Simulation summary

| Crystal | Space group | System | Method | Remark | Result | lab value |
|---|---|---|---|---|---|---|
| ordered AlTa0.5Nb0.5O4 | Cm, No. 8 | uniaxially strained by -1.5% along [010] | DFT (PBEsol) | - | lattice parameter along the a axis 12.24 angstrom; lattice parameter b 3.721 angstrom; lattice parameter c 6.484 angstrom; theoretical density 5.390 g/cm^3; average nearest-neighbour interatomic distance 1.859 angstrom; shortest Ta nearest-neighbour distance 1.815 angstrom | - |
| ordered ZrTa0.5Nb0.5S2Se2 | - | 2D slab, strained +1.5% along both in-plane axes | DFT (PBEsol) | doubtful | electronic DOS in a window of about ±0.2 eV centered on the Fermi energy 0.483 states/eV per atom | - |
| Lu3InGaN5 | R3m, No. 160 | - | HSE03 | - | computed smallest direct gap 2.521 eV | - |
| InScN2 | P3m1 | at 6 GPa | DFT (PBE) | - | lattice parameter along the a axis 3.525 angstrom; lattice parameter c 5.413 angstrom; theoretical density 5.354 g/cm^3; average nearest-neighbour interatomic distance 2.100 angstrom; mean first-shell distance at the Sc site 2.084 angstrom | - |
| Co3Ni3Sb2 | P4mm, No. 99 | uniaxially strained by +0.5% along [100] | SevenNet-l3i5 (machine-learned potential) | - | strain energy per atom 0.143 meV per atom; uniaxial normal stress (compression negative) 0.701 GPa | - |
| AsNbS4 | - | 2D slab | r2SCAN meta-GGA | doubtful | electron work function 5.87 eV | - |
| Pb2BiNbO6 | P4/mmm, No. 123 | - | r2SCAN+rVV10 | - | electronic DOS in a window of about ±0.2 eV centered on the Fermi energy 0.209 states/eV per atom | - |
| LiCdP | F-43m, No. 216 | in the LiZnP lattice | DFT (PBEsol) | - | hole conductivity effective mass (directional harmonic mean) 0.203 m_0 | - |
| SnSiO4 | Cmmm | +1% biaxial strain in the (001) plane | CHGNet 0.3.0 (machine-learned potential) | - | strain energy per atom 2.203 meV per atom; average in-plane stress (tensile positive) 3.396 GPa | - |
| zirconium(IV) chloride | P2/c, No. 13 | -3% uniaxial deformation along [100], cell otherwise fixed | PBE+D3(BJ) | doubtful | hole conductivity effective mass (directional harmonic mean) 1.706 m_0 | - |
| Se | P3121 | - | PBE+D3(BJ) | - | lattice parameter along the a axis 4.062 angstrom; lattice parameter c 5.134 angstrom; theoretical density 5.364 g/cm^3; average nearest-neighbour interatomic distance 2.444 angstrom; shortest Se nearest-neighbour distance 2.444 angstrom; maximum distance from Se to its first-shell neighbors 2.444 angstrom | a = 4.36, c = 4.95 Å (298 K, crystalline), density = 4.79 g/cm³ (metallic, 298 K) |
| Co2InSb | C2/m, No. 12 | - | DFT (PBEsol) | - | cell volume per atom 15.9 A^3/atom | - |